Relaxed structures from a DFT study of C on Si's site next to a vacancy of Si in SiC (F-43m); 3C polytype

They can include metastable forms, forms that only their symmetry keeps from distorting, and reference structures, such as a clean host or a free molecule. Many lattices were held, and may come from another functional. Learned potentials proposed many of the starting structures, and made any amorphous part.

A supercell with the defect (109 C and 106 Si atoms, charge -1, net moment 3 μB), relaxed in HSE06:
215
Lattice="0 13.0701 0 -13.0701 0 0 0 0 13.0701" pbc="T T T"
Si -8.712 0 0
Si -10.905 2.165 -0.001
Si -6.525 2.168 0.002
Si -2.179 2.179 0
Si -8.707 4.35 0.001
Si -4.357 4.355 0
Si 0 4.361 0.001
Si -10.896 6.539 0.01
Si -6.522 6.549 -0.001
Si -8.718 8.713 0.002
Si -6.535 10.893 0
Si -4.335 13.048 0.015
C -3.151 9.941 0.957
C -1.228 11.864 0.957
C -12.01 1.063 1.084
C -7.621 1.089 1.089
C -3.272 1.094 1.091
C -9.806 3.257 1.09
C -5.446 3.264 1.089
C -1.09 3.267 1.088
C -11.975 5.437 1.094
C -7.614 5.449 1.09
C -3.273 5.439 1.084
C -9.794 7.618 1.094
C -5.42 7.653 1.084
C -7.624 9.804 1.088
C -9.796 11.986 1.084
C -5.45 11.985 1.091
C -1.161 7.537 1.161
C -11.896 9.872 1.159
Si -2.14 8.762 2.107
Si -4.319 10.907 2.138
Si -0.048 10.852 2.106
Si -2.194 13.033 2.138
Si -6.536 -0.001 2.178
Si -8.715 2.173 2.177
Si -4.356 2.179 2.179
Si -0.007 2.169 2.173
Si -10.894 4.353 2.178
Si -6.53 4.358 2.178
Si -2.176 4.363 2.175
Si -13.063 6.545 2.163
Si -8.71 6.537 2.179
Si -4.343 6.548 2.169
Si -10.903 8.706 2.163
Si -6.526 8.72 2.173
Si -8.72 10.889 2.176
Si -10.905 13.056 2.169
C -1.097 1.064 3.241
C -3.262 7.66 3.237
C -5.421 9.811 3.241
C -12.016 11.976 3.236
C -9.809 1.082 3.263
C -5.446 1.09 3.268
C -11.984 3.259 3.267
C -7.623 3.267 3.267
C -3.267 3.268 3.266
C -9.8 5.443 3.269
C -1.084 5.44 3.271
C -5.439 5.452 3.263
C -11.977 7.62 3.269
C -7.616 7.628 3.267
C -9.797 9.797 3.271
C -1.092 9.805 3.263
C -7.624 11.98 3.266
C -3.27 11.983 3.267
Si -2.18 2.168 4.344
Si -2.172 6.553 4.334
Si -4.347 8.721 4.343
Si -0.001 8.714 4.344
Si -10.909 10.886 4.333
Si -6.525 10.894 4.344
Si -2.176 10.889 4.348
Si -0.007 13.061 4.344
Si -4.356 -0.001 4.354
Si -10.896 2.172 4.355
Si -6.535 2.178 4.356
Si -8.713 4.356 4.357
Si -4.352 4.361 4.353
Si -0.002 4.355 4.356
Si -10.893 6.537 4.356
Si -6.529 6.538 4.355
Si -8.712 8.715 4.356
Si -8.718 13.066 4.353
C -11.987 1.083 5.442
C -7.626 1.087 5.445
C -3.268 1.088 5.444
C -9.804 3.265 5.445
C -5.444 3.269 5.445
C -1.091 3.261 5.443
C -11.982 5.446 5.449
C -7.622 5.447 5.445
C -3.264 5.456 5.437
C -9.803 7.626 5.449
C -5.439 7.631 5.441
C -1.089 7.629 5.442
C -11.986 9.803 5.442
C -7.618 9.805 5.443
C -3.266 9.806 5.444
C -9.813 11.977 5.437
C -5.444 11.981 5.444
C -1.092 11.979 5.444
Si -8.715 2.177 6.535
Si -4.354 2.178 6.535
Si -0.003 2.174 6.533
Si -10.893 4.357 6.536
Si -6.533 4.359 6.535
Si -2.178 4.362 6.535
Si -8.714 6.537 6.536
Si -4.352 6.54 6.533
Si -0.003 6.542 6.538
Si -10.898 8.716 6.538
Si -6.531 8.716 6.533
Si -2.176 8.717 6.535
Si -8.719 10.891 6.535
Si -4.354 10.892 6.534
Si -0.003 10.89 6.535
Si -10.897 13.065 6.533
Si -6.534 13.068 6.535
Si -2.178 13.067 6.534
C -9.804 1.086 7.623
C -5.443 1.086 7.627
C -1.091 1.089 7.623
C -11.984 3.264 7.622
C -7.624 3.267 7.624
C -3.266 3.264 7.628
C -9.804 5.447 7.626
C -5.443 5.447 7.623
C -1.093 5.457 7.634
C -11.989 7.632 7.636
C -7.621 7.627 7.622
C -3.266 7.628 7.627
C -9.814 9.806 7.634
C -5.445 9.805 7.623
C -1.091 9.804 7.629
C -11.985 11.979 7.628
C -7.621 11.98 7.629
C -3.267 11.981 7.625
Si -0.003 0.001 8.714
Si -10.894 2.177 8.713
Si -6.534 2.177 8.715
Si -2.177 2.168 8.723
Si -8.715 4.358 8.715
Si -4.354 4.358 8.716
Si -0.002 4.357 8.715
Si -10.896 6.539 8.723
Si -6.535 6.537 8.713
Si -2.178 6.556 8.737
Si -8.714 8.715 8.715
Si -4.357 8.716 8.714
Si -0.01 8.722 8.739
Si -10.913 10.891 8.737
Si -6.525 10.89 8.723
Si -2.179 10.892 8.722
Si -8.716 13.067 8.716
Si -4.352 13.065 8.721
C -11.981 1.09 9.802
C -7.622 1.086 9.805
C -3.266 1.068 9.824
C -9.803 3.267 9.803
C -5.442 3.265 9.805
C -1.092 3.264 9.802
C -11.989 5.442 9.8
C -7.624 5.446 9.803
C -3.268 5.448 9.806
C -9.799 7.632 9.8
C -5.447 7.625 9.802
C -1.098 7.661 9.848
C -12.018 9.811 9.848
C -7.621 9.805 9.802
C -3.277 9.802 9.799
C -9.805 11.981 9.806
C -5.425 11.98 9.824
C -1.089 11.991 9.799
Si -8.713 2.176 10.894
Si -4.353 2.172 10.897
Si -0.001 2.178 10.893
Si -10.894 4.362 10.896
Si -6.534 4.356 10.893
Si -2.177 4.357 10.894
Si -8.718 6.536 10.896
Si -4.355 6.539 10.895
Si -0.004 6.552 10.918
Si -10.909 8.716 10.919
Si -6.535 8.715 10.893
Si -8.714 10.89 10.895
Si -4.326 10.882 10.925
Si -2.169 13.039 10.925
Si -10.896 13.068 10.895
Si -6.529 13.066 10.897
Si -2.197 8.758 10.96
Si -0.045 10.909 10.96
C -11.89 7.533 11.912
C -9.804 1.089 11.981
C -5.428 1.071 11.983
C -1.091 1.091 11.979
C -11.983 3.266 11.982
C -7.614 3.257 11.982
C -3.269 3.265 11.98
C -9.79 5.433 11.987
C -5.445 5.447 11.981
C -1.093 5.439 11.979
C -7.623 7.626 11.982
C -3.274 7.621 11.984
C -9.797 9.806 11.979
C -5.448 9.805 11.979
C -1.377 10.09 12.023
C -11.978 11.987 11.985
C -7.623 11.982 11.98
C -3.179 11.892 12.098
Si -2.165 6.543 13.066
Si -4.317 8.754 13.057
Si -10.901 10.877 13.067
C -2.209 10.923 13.058
Si -0.041 13.03 13.057

A supercell with the defect (109 C and 106 Si atoms, charge -1, net moment 1 μB), relaxed in HSE06:
215
Lattice="0 13.0701 0 -13.0701 0 0 0 0 13.0701" pbc="T T T"
Si -8.712 0 0
Si -6.524 2.168 0.002
Si -2.179 2.179 0
Si -8.706 4.35 0
Si -13.069 4.361 0.001
Si -4.357 4.355 0
Si -10.901 6.544 0.003
Si -8.718 8.712 0.002
Si -6.536 10.893 0
Si -4.337 13.05 0.015
C -3.152 9.942 0.956
C -1.229 11.865 0.956
C -12.009 1.063 1.084
C -7.621 1.088 1.089
C -3.272 1.094 1.091
C -9.806 3.256 1.09
C -5.445 3.264 1.089
C -1.09 3.266 1.088
C -11.974 5.435 1.093
C -7.613 5.449 1.09
C -3.273 5.439 1.083
C -9.793 7.617 1.093
C -5.42 7.653 1.084
C -7.623 9.803 1.088
C -9.796 11.986 1.083
C -5.451 11.986 1.091
C -1.163 7.534 1.163
C -11.893 9.874 1.161
Si -2.141 8.763 2.108
Si -4.32 10.908 2.138
Si -0.05 10.854 2.106
Si -2.194 13.034 2.138
Si -6.536 0 2.179
Si -8.715 2.173 2.177
Si -4.356 2.18 2.179
Si -0.006 2.169 2.173
Si -10.893 4.353 2.177
Si -6.53 4.359 2.177
Si -2.175 4.362 2.175
Si -13.06 6.542 2.163
Si -8.71 6.537 2.177
Si -4.343 6.548 2.168
Si -10.9 8.704 2.162
Si -6.526 8.72 2.173
Si -8.719 10.889 2.175
Si -10.904 13.056 2.168
C -1.097 1.064 3.241
C -3.261 7.659 3.236
C -5.421 9.81 3.241
C -12.016 11.975 3.236
C -9.809 1.081 3.263
C -5.446 1.089 3.268
C -11.984 3.259 3.267
C -7.623 3.267 3.267
C -3.267 3.267 3.266
C -9.8 5.443 3.269
C -1.083 5.44 3.271
C -5.438 5.452 3.263
C -11.977 7.62 3.268
C -7.616 7.627 3.267
C -9.797 9.796 3.271
C -1.092 9.805 3.262
C -7.624 11.98 3.266
C -3.27 11.983 3.267
Si -2.18 2.168 4.345
Si -2.171 6.552 4.333
Si -4.347 8.72 4.343
Si 0 8.714 4.343
Si -10.909 10.885 4.333
Si -6.524 10.893 4.344
Si -2.176 10.89 4.348
Si -0.007 13.06 4.343
Si -4.356 -0.001 4.354
Si -10.895 2.172 4.355
Si -6.535 2.178 4.356
Si -8.713 4.356 4.356
Si -4.352 4.361 4.353
Si -0.001 4.355 4.356
Si -10.893 6.537 4.355
Si -6.529 6.538 4.355
Si -8.711 8.715 4.356
Si -8.718 13.065 4.353
C -11.987 1.082 5.441
C -7.626 1.087 5.445
C -3.268 1.087 5.444
C -9.804 3.265 5.445
C -5.444 3.269 5.445
C -1.091 3.26 5.443
C -11.982 5.446 5.449
C -7.622 5.447 5.445
C -3.263 5.456 5.437
C -9.803 7.625 5.449
C -5.439 7.63 5.441
C -1.089 7.629 5.442
C -11.986 9.802 5.442
C -7.617 9.804 5.443
C -3.266 9.805 5.444
C -9.813 11.976 5.438
C -5.444 11.981 5.444
C -1.092 11.979 5.444
Si -8.715 2.177 6.535
Si -4.354 2.178 6.535
Si -0.003 2.175 6.532
Si -10.893 4.358 6.537
Si -6.533 4.358 6.535
Si -2.177 4.362 6.535
Si -8.714 6.537 6.537
Si -4.351 6.54 6.533
Si -0.002 6.542 6.539
Si -10.899 8.716 6.539
Si -6.531 8.715 6.532
Si -2.176 8.716 6.535
Si -8.719 10.89 6.535
Si -4.354 10.892 6.534
Si -0.003 10.889 6.535
Si -10.897 13.064 6.533
Si -6.534 13.068 6.535
Si -2.178 13.068 6.534
C -9.805 1.085 7.623
C -5.443 1.086 7.627
C -1.091 1.088 7.623
C -11.984 3.264 7.622
C -7.624 3.267 7.624
C -3.266 3.264 7.628
C -9.804 5.447 7.627
C -5.443 5.447 7.623
C -1.092 5.457 7.634
C -11.989 7.632 7.636
C -7.621 7.627 7.622
C -3.265 7.628 7.628
C -9.814 9.805 7.634
C -5.445 9.805 7.623
C -1.091 9.804 7.629
C -11.985 11.978 7.628
C -7.621 11.979 7.628
C -3.268 11.981 7.625
Si -0.003 0.002 8.713
Si -10.893 2.178 8.714
Si -6.534 2.177 8.715
Si -2.177 2.169 8.722
Si -8.715 4.358 8.715
Si -4.353 4.359 8.715
Si 0 4.359 8.716
Si -10.896 6.54 8.725
Si -6.535 6.537 8.713
Si -2.176 6.556 8.738
Si -8.715 8.713 8.716
Si -4.358 8.716 8.713
Si -0.009 8.723 8.74
Si -10.913 10.889 8.738
Si -6.525 10.89 8.723
Si -2.179 10.893 8.719
Si -8.715 13.067 8.716
Si -4.352 13.066 8.72
C -11.982 1.089 9.802
C -7.622 1.085 9.804
C -3.267 1.069 9.823
C -9.803 3.267 9.803
C -5.443 3.265 9.804
C -1.092 3.264 9.802
C -11.99 5.443 9.802
C -7.623 5.446 9.803
C -3.267 5.448 9.806
C -9.8 7.633 9.802
C -5.446 7.624 9.802
C -7.621 9.805 9.802
C -3.279 9.804 9.798
C -9.805 11.98 9.806
C -5.426 11.98 9.823
C -1.091 11.992 9.798
C -1.097 7.661 9.851
C -12.019 9.809 9.851
Si -8.713 2.177 10.893
Si -4.353 2.173 10.896
Si -0.001 2.179 10.892
Si -10.893 4.363 10.896
Si -6.534 4.356 10.893
Si -2.175 4.357 10.894
Si -8.72 6.536 10.896
Si -4.355 6.538 10.895
Si -13.065 6.559 10.929
Si -10.916 8.707 10.928
Si -6.535 8.714 10.892
Si -8.715 10.889 10.895
Si -4.329 10.884 10.924
Si -2.17 13.042 10.924
Si -10.895 13.069 10.895
Si -6.529 13.066 10.896
Si -2.202 8.755 10.955
Si -0.043 10.916 10.954
C -11.904 7.546 11.932
C -9.803 1.088 11.981
C -5.428 1.071 11.983
C -1.091 1.091 11.979
C -11.983 3.265 11.982
C -7.613 3.256 11.982
C -3.269 3.265 11.98
C -9.788 5.432 11.989
C -5.445 5.447 11.981
C -1.092 5.438 11.979
C -7.622 7.626 11.982
C -3.274 7.621 11.985
C -9.796 9.804 11.979
C -5.449 9.805 11.979
C -1.393 10.107 12.013
C -11.978 11.987 11.986
C -7.623 11.982 11.98
C -3.182 11.895 12.097
Si -10.905 2.166 13.069
Si -6.523 6.548 13.069
Si -2.164 6.539 13.064
Si -4.318 8.754 13.056
Si -10.897 10.877 13.065
C -2.216 10.929 13.057
Si -0.041 13.032 13.056
